Calculated properties

| Crystal | Symmetry | System | expt. | Functional | Remark | Result |
|---|---|---|---|---|---|---|
| monoclinic In4Te2SeS | Pm | 2D sheet, 1 monolayer | - | DFT-LDA | - | ionization energy 5.89 eV |
| Mg2ClBr3 | P2/m | - | - | PBE+D3 | - | computed band gap 4.55 eV |
| MgCd | P3m1 | In substituting for Cd (site 2 of 3), under +1.5% of biaxial strain in the (0001) plane, 8.33% In | - | DFT (PBE) | - | density of states within about 0.4 eV of the Fermi level 0.376 states/eV per atom |
| monoclinic Si3CO8 | C2 | - | - | r2SCAN meta-GGA | - | electron effective mass 0.52 electron masses |
| monoclinic VReSi4 | C2/m | (1 0 0) face, 11.6 Å thin film | - | DFT-LDA | - | density of states within about 0.2 eV of the Fermi level 0.577 states/eV per atom |
| WP | I41md | (110) surface, 5.7 Å film | - | DFT (PBEsol) | - | density of states within about 0.2 eV of the Fermi level 0.793 states/eV per atom |
| orthorhombic Pb3ZrTi2O9 | Pmm2 | N dopant on an O site (N_O) (site 1 of 6), with 11.1% nitrogen | - | DFT (PBE) | - | net spin moment of the cell 0.937 μB; largest spin moment on one atom 0.450 μB |
| cubic BaSrZrTiO6 | F-43m | - | - | DFT (PBEsol) | - | electron effective mass 0.58 electron masses |
| rhombohedral Hf3NbC4 | R-3m | P dopant on a C site (P_C) (next to 6 Hf), sublattice concentration 1/16 | - | DFT (PBE) | - | density of states within about 0.4 eV of the Fermi level 0.229 states/eV per atom |
| rhombohedral TaWCo3Cu | R3m | - | - | DFT (PBE) | - | density of states within about 0.4 eV of the Fermi level 1.296 states/eV per atom |
| rhombohedral Li2TaNbO6 | R-3 | (11-20) face, 5.2 Å thin film | - | MACE-MPA-0+D3(BJ) (machine-learned potential) | - | surface energy 1.04 J/m² |
| trigonal Sc4GeTe7 | P-3m1 | I dopant on a Te site (I_Te) (site 4 of 4), sublattice concentration 1/21 | - | SevenNet-0 (machine-learned potential) | doubtful: it includes the strain energy of another functional's geometry | substitution energy 0.09 eV |
| orthorhombic Ta2O5 | Cmmm | N dopant on an O site (N_O) (site 2 of 3), with 5% nitrogen | - | PBE0@PBE | - | computed gap between filled and empty levels 2.867 eV; net spin moment of the cell 1 μB; largest spin moment on one atom 0.243 μB |
| monoclinic Ge2BiSbTe5 | Cm | (0 1 0) face, 12.1 Å thin film | - | DFT (PBEsol) | - | surface energy 0.21 J/m² |
| Ga3P2Sb | P3m1 | (11-20) surface, 6.0 Å film | - | DFT-LDA | - | electron affinity 5.14 eV |
| orthorhombic TiTaAl4 | Amm2 | (0 1 0) face, 5.8 Å thin film | - | DFT (PBE) | - | density of states within about 0.2 eV of the Fermi level 0.598 states/eV per atom |
| trigonal TaWMo | P3m1 | - | - | DFT (PBE) | - | lattice constant a 4.534 Å; lattice constant c 2.796 Å; density 15.37 g/cm³; mean distance to the nearest neighbour 2.768 Å; shortest distance between two atoms 2.762 Å |
| monoclinic Pt2S2SeTe | Cm | (0 1 0) face, 3.8 Å thin film | - | r2SCAN meta-GGA | - | electron affinity 4.31 eV |
| trigonal Pt2Pd | P-3m1 | neutral antisite Pt on the Pd sublattice (Pt_Pd), cell size N_atoms = 27 | - | DFT (PBE) | doubtful | density of states within about 0.4 eV of the Fermi level 1.567 states/eV per atom |
| hexagonal PdNi | P-6m2 | - | - | DFT (PBEsol) | - | lattice constant a 2.657 Å; lattice constant c 4.170 Å; density 10.75 g/cm³; mean distance to the nearest neighbour 2.588 Å; shortest distance between two atoms 2.588 Å |
| r-BN | - | 2D sheet, 4L | BN (cubic, F-43m): electron affinity -0.3 eV | optB86b-vdW | doubtful | electron affinity 1.55 eV |
| monoclinic AlGaV2Se8 | C2 | - | - | PBE0 | doubtful: it includes the strain energy of another functional's geometry | energy of mixing from GaVSe4 and AlVSe4 in the I-4 structure -0.359 meV/atom |
| fluorite-type PtAl2 | Fm-3m | (1 1 0) face, 8.3 Å thin film | - | DFT (PBEsol) | - | density of states within about 0.2 eV of the Fermi level 0.434 states/eV per atom |
| KCl | - | Cs dopant on a K site (Cs_K), sublattice concentration 1/16 | undoped KCl (Fm-3m): band gap 8.7 eV | HSE06@PBE | - | computed widest gap near the Fermi level 6.406 eV; computed gap between filled and empty levels 6.406 eV |
| ZrTiSi2 | - | (100) surface slab, ca. 7 Å thick, in the ordered crystal's own setting | - | DFT (PBE) | doubtful: the average over energy may be far from the value at the Fermi level itself, and can even change the other way | density of states within about 0.2 eV of the Fermi level 0.617 states/eV per atom |
| monoclinic In2Al2SbPAs2 | Pm | - | - | r2SCAN meta-GGA | - | density 4.632 g/cm³; mean distance to the nearest neighbour 2.492 Å; lattice constant a 5.934 Å; lattice constant b 4.196 Å; lattice constant c 8.439 Å; β of the conventional cell 90.30 ° |
| cubic Na3PS4 | I-43m | (0 0 1) face, 17.3 Å thin film | - | PET-OMat-S+D3(BJ) (machine-learned potential) | - | surface energy 0.49 J/m² |
| trigonal Si3Ge2Sn | P3m1 | B dopant on a Si site (B_Si) (next to 3 Si and 1 Sn), sublattice concentration 1/12 | - | PW91 | doubtful: it includes the strain energy of another functional's geometry | substitution energy 0.75 eV |
| TiVO3 | R3c | Pb substituting for V, 25% Pb | - | r2SCAN meta-GGA | not the ground state | lattice constant a 5.223 Å; lattice constant c 13.97 Å; mean distance from the doped site to its 6 nearest neighbours 2.503 Å; change in volume per atom 5.875 % |
| hexagonal WVS4 | P-6m2 | neutral Li interstitial defect (Li_i), relative to the pure elements, supercell of 24 atoms | - | r2SCAN+D3(BJ) | doubtful: the cells may differ in a second way, such as a distortion that only some of them made, so their differences needn't come from the stated change | formation energy -2.06 eV |
| t-ZrO2 | - | (1 0 0) face, 7.2 Å thin film | ZrO2 (tetragonal, P42/nmc): mean surface energy 0.9 J/m² (powder, nanostructure, surface enthalpy, nanocrystalline, area from XRD crystallite size, oxide melt solution calorimetry) | r2SCAN meta-GGA | doubtful: it includes the strain energy of another functional's geometry | surface energy 1.18 J/m² |
| TaNbP2 | Cm | - | - | DFT (PBE) | - | formation energy -0.99 eV per atom |